| Compound | Symmetry | System | Theory | Remark | Kinetic barrier to dissociative adsorption of CO2 gas with the r2SCAN meta-GGA [eV] |
|---|---|---|---|---|---|
| Ba2MgCu2 | Immm | (011) surface plane | DFT-r2SCAN | on (011), with the saddle 2.07 eV below the gas | 0.00 |